Calculated properties

When P on Ge's site next to a vacancy of Si in zinc-blende SiGe (space group F-43m) (an ordered alloy, charge -2, spin 1/2, about Cs symmetry) is calculated with r²SCAN on HSE06 geometries, the net spin on all the Ge atoms is 0.60 electrons, the net spin on all the P atoms is 0.01 electrons and the net spin on all the Si atoms is 0.39 electrons.

When v_O in alpha-quartz GeO2 (q = +1, S = 1/2, approximately C1 symmetry) is calculated with r²SCAN on HSE06 geometries (remark: this charge is never the stable one), the net spin on all the Ge atoms is 0.62 electrons and the net spin on all the O atoms is 0.38 electrons.

We ran DD-PBE0 on HSE06 geometries on the (Zn_Si + Ge_Si) complex in diamond cubic Si (charge state +1, total spin 3/2, approximate point group C3v) (remark: the ground state is unsure; probably depends on the cell's size; sensitive to the k-mesh) and found that its net spin on all the Ge atoms is 0.22 electrons, its net spin on all the Si atoms is 2.49 electrons and its net spin on all the Zn atoms is 0.29 electrons.

When Ge_Si in Si2N2O (space group Cmc2_1) (q = -1, S = 1/2, approximately C1 symmetry) is calculated with PBEsol on HSE06 geometries (remark: this charge is never the stable one), the net spin on all the Ge atoms is 0.39 electrons, the net spin on all the N atoms is 0.32 electrons, the net spin on all the O atoms is 0.22 electrons and the net spin on all the Si atoms is 0.07 electrons.

When the (P_Si + Ge_Si) complex in alpha-quartz SiO2 (q = 0, S = 1/2, approximately C1 symmetry) is calculated with r²SCAN on HSE06 geometries (remark: this charge is never the stable one), the net spin on all the Ge atoms is 0.49 electrons, the net spin on all the O atoms is 0.49 electrons, the net spin on all the P atoms is 0.01 electrons and the net spin on all the Si atoms is 0.01 electrons.